First-principles data

compound; space group; functional; result
Ag5Zn5Ga2; C2/m, #12; r²SCAN; "field gradient Vzz (Ga) 1.17 ×10²¹ V/m²; field gradient's asymmetry (Ga) 0.89; quadrupole coupling size (Ga) 4.85 MHz; highest NQR line (Ga) 2.73 MHz"
MnRu2Zn; P4/mmm, #123; r²SCAN; "permittivity at 633 nm (ε1) -7.3; permittivity at 633 nm (ε2) 26"
NiGeTeO6; P-31c, #163; HSE06; calculated band gap 4.05 eV
Rb2Ag2BaCl6; C2/m, #12; r2SCAN+rVV10; "hole mass (along b) 1.8 m_e; hole mass (at 20° from a) 3.0 m_e; hole mass (at 20° from the normal to the ab plane) 12 m_e"
Ti5Ga2Si2; Cmce; r²SCAN; "plasma frequency 2.37 eV; rms Fermi velocity 2.20 ×10⁵ m/s; resistivity times mean free path 20.7 ×10⁻¹⁶ Ω m²; lowest plasma frequency 1.43 eV; highest plasma frequency 2.82 eV; resistivity times mean free path along best axis 15.0 ×10⁻¹⁶ Ω m²"
GaUCl6; C2/m; r2SCAN+rVV10; "energy above hull 160 meV/atom; cohesive energy 3.81 eV/atom; density 3.63 g/cm³; formation energy with spin-orbit coupling -1.715 eV/atom"
Ba3CrN4; Pbca; r²SCAN; energy of formation -1.03 eV per atom
La2Rh3Sn5; Ibam, #72; r²SCAN; "mean Bader charge (La) 1.51 e; mean Bader charge (Rh) -1.00 e; mean Bader charge (Sn) 0.00 e"
NaCuHfSeS2; Cmcm, #63; r²SCAN; band centre from the valence band top (filled shells, S 3p) -3.68 eV
C4H10N2S; P2_1/c, #14; r2SCAN+rVV10; "hole mass (at 7° from c) 1.4 m_e; hole mass (along b) 3.8 m_e; hole mass (at 7° from the normal to the bc plane) 4.8 m_e"
Y8BiSb5; I-4, #82; r2SCAN+rVV10; "field gradient Vzz (Bi) 17.3 ×10²¹ V/m²; field gradient's asymmetry (Bi) 0.00; quadrupole coupling size (Bi) 176 MHz; highest NQR line (Bi) 29.4 MHz"
CaHfZn; P4/nmm, #129; r²SCAN; "field gradient Vzz (Ca) -2.11 ×10²¹ V/m²; field gradient's asymmetry (Ca) 0.00; quadrupole coupling size (Ca) 2.08 MHz; highest NQR line (Ca) 0.446 MHz; field gradient Vzz (Hf) 18.5 ×10²¹ V/m²; field gradient's asymmetry (Hf) 0.00"
CaPb2Cl6; P4_2/mnm, #136; HSE06; calculated band gap 4.64 eV
Ca2PtSn3; Cm, #8; r²SCAN; "elastic constant (C44) 26.0 GPa; elastic constant (C55) 24.0 GPa; elastic constant (C66) 26.4 GPa; elastic constant (C15) 2.8 GPa; elastic constant (C25) 14.2 GPa; elastic constant (C35) 2.1 GPa"
SnTaTe2; P-6m2, #187; r2SCAN+rVV10; "mean Bader charge (Sn) 0.24 e; mean Bader charge (Ta) 1.19 e; mean Bader charge (Te) -0.71 e"
Na2CeNpS4; P2/m, #10; r²SCAN; "mean Bader charge (Na) 0.87 e; mean Bader charge (Ce) 1.86 e; mean Bader charge (Np) 1.89 e; mean Bader charge (S) -1.37 e"